Simulation summary

r2SCAN+rVV10 gives MnP-type PdSi(111) covered by Au(111) a W_sep of 2.41 J/m², a work of adhesion Wad (at most 2γ_metal) of 2.41 J/m² and a film–substrate separation of 1.70 Å.
r2SCAN+rVV10 predicts that F-43m SiGe(110) on P-4m2 InGaP2(112) [zincblende (110)], fit 2 has a W_sep of 2.39 J/m², a closest approach of atoms across the junction of 2.28 Å and an interface dipole barrier of 0.23 eV.